formula; symmetry; functional; result
Cd1 In1 P1 Se1; R3m, no. 160; r²SCAN+rVV10; "highest phonon frequency ω_max 344 cm^-1; highest longitudinal-optic mode frequency at the Brillouin zone centre 333 cm^-1; average phonon frequency 164 cm^-1; Debye temperature from the mean phonon frequency 316 K; largest gap in the phonon spectrum 76 cm^-1; zero-point energy 30.6 meV per atom"
Ge1 S2; I-42d, no. 122; r²SCAN; "thermal pressure slope ∂P_th/∂T along a at 300 K 0.76 MPa/K; b-axis thermal pressure coefficient at 300 K 0.76 MPa/K; c-axis thermal pressure coefficient at 300 K 0.85 MPa/K"